Computed values

r²SCAN+D3(BJ) predicts that monoclinic ZrSnSe$_{2}$S$_{2}$ [P2/m] (SL with (m, n) = (2, 2)) has a mean distance from S to its 3 nearest neighbours of 2.590 Å and a mean distance from Se to its 3 nearest neighbours of 2.695 Å.
r²SCAN+D3(BJ) gives monoclinic NbMoSe$_{2}$S$_{2}$ [Cm] (SL with (m, n) = (1, 1)) a mean distance from S to its 3 nearest neighbours of 2.429 Å and a mean distance from Se to its 3 nearest neighbours of 2.563 Å.
GGA-PBEsol predicts that monoclinic InGaSeS [Pm] (SL with (m, n) = (3, 3)) has a mean distance from S to its 3 nearest neighbours of 2.475 Å and a mean distance from Se to its 3 nearest neighbours of 2.583 Å.
PBE+D3(BJ) predicts that monoclinic ZrSnS$_{4}$ [P2/m] has a mean distance from S to its 3 nearest neighbours of 2.579 Å.